DFT results

- Cd2Zn3O5 [R-3m], Mn substituting for Zn (site 1 of 2), 1 in 12: r²SCAN substitution energy -0.75 eV
- GaAgMg₂Ba [I4mm], Rb-for-Ba substitution, substitution level 1/5: PET-OMat-S (machine-learned potential) (remark: doubtful: it relaxed to a cell whose proportions differ from the given one's by over 8%) substitution energy 1.24 eV
- NiPdSb [F4̄3m], Pb-for-Sb substitution, substitution level 1/8: optB86b-vdW (remark: doubtful: it includes the strain energy of another functional's geometry) substitution energy 0.75 eV
- hcp Ni [P6₃/mmc], substitutional Cu dopant, substitution level 1/36: PBEsol substitution energy 0.16 eV
- ZnPtSr [P6̄m2], Hg-for-Zn substitution, substitution level 1/8: r2SCAN+rVV10 substitution energy 0.28 eV
- perovskite UNaO₃, Cl-for-O substitution (4-fold site), substitution level 1/24: r²SCAN (remark: doubtful: it includes the strain energy of another functional's geometry) substitution energy 3.34 eV
- A15 IrMo₃, Sn-for-Ir substitution, substitution level 1/8: PBEsol substitution energy 0.58 eV
- zinc-blende BeSe [F-43m], Ge substituting for Se, 1 in 27: PBEsol (remark: doubtful) substitution energy 4.45 eV
- ZnCu₄La₂Si₃ [C222], Pb-for-Si substitution (4-fold site), substitution level 1/9: r²SCAN substitution energy 0.63 eV
- LaPd4Al [Cmmm], Hf substituting for La, 1 in 6: PET-OMAD-S (machine-learned potential) substitution energy 1.22 eV
- Cu₂RbCs₃As₂ [Pm], K-for-Rb substitution, substitution level 1/4: WC (remark: doubtful: it includes the strain energy of another functional's geometry) substitution energy 0.01 eV
- TiPd7 [C2/m], Ni substituting for Pd (next to 12 Pd), 1 in 28: PBEsol (remark: doubtful: it relaxed to a cell whose proportions differ from the given one's by over 8%) substitution energy 0.45 eV
- PdZr₂Hf [P4/mmm], Cu-for-Pd substitution, substitution level 1/8: PET-OMat-S (machine-learned potential) substitution energy 1.07 eV
- hexagonal perovskite Nb₄Ba₅O₁₅, Pd-for-Nb substitution (3-fold site), substitution level 1/4: r2SCAN+rVV10 (remark: doubtful: it includes the strain energy of another functional's geometry) substitution energy 9.98 eV
- La3CSb [P63/mmc], Pb substituting for Sb, 1 in 6: PET-MAD-S 1.6 (machine-learned potential) substitution energy 0.78 eV
- wurtzite ZnTe, P-for-Te substitution, substitution level 1/18: PBEsol substitution energy 0.95 eV